{"formula": "sellaite (MgF2)", "case": "B incorporated on the Mg sublattice", "xc": "DD-RSH-CAM", "distance from the B atom to its nearest neighbour, F (charge +1) [Å]": 1.34, "displacement of the B atom from the lattice site (charge +1) [Å]": 0.73, "distance from the B atom to its nearest neighbour, F (charge 0) [Å]": 1.41, "displacement of the B atom from the lattice site (charge 0) [Å]": 0.70, "distance from the B atom to its nearest neighbour, F (charge -1) [Å]": 1.38, "displacement of the B atom from the lattice site (charge -1) [Å]": 1.43}